Computed values

At the r2SCAN meta-GGA level, ordered Hf<sub>0.5</sub>Ti<sub>2.5</sub>C<sub>2</sub> [C2/m] shows a shear modulus of 117 GPa and a Young's modulus of 288 GPa.
At the r2SCAN meta-GGA level, SrPd<sub>3</sub>Ga<sub>2</sub> [P6/mmm] shows a shear modulus of 53 GPa and a Young's modulus of 137 GPa.
At the r2SCAN meta-GGA level, Pt2CuZn [P4/mmm] shows a shear modulus of 66 GPa and a Young's modulus of 178 GPa.
According to r2SCAN meta-GGA, LaMnGe2 [Cmcm] has a shear modulus of 41 GPa and a Young's modulus of 104 GPa.
At the r2SCAN+rVV10 level, Mn<sub>5</sub>Ni<sub>8</sub>Sn<sub>3</sub> [R-3m] shows a shear modulus of 42 GPa and a Young's modulus of 116 GPa.
At the r2SCAN meta-GGA level, TaMnAl [Imma] shows a shear modulus of 128 GPa and a Young's modulus of 298 GPa.
At the r2SCAN+U level, Mg<sub>24</sub>Ni<sub>7</sub>FeO<sub>32</sub> [Pm-3m] shows a shear modulus of 128 GPa and a Young's modulus of 309 GPa.
At the r2SCAN meta-GGA level, YMoC<sub>2</sub> [Pnma] shows a shear modulus of 112 GPa and a Young's modulus of 284 GPa.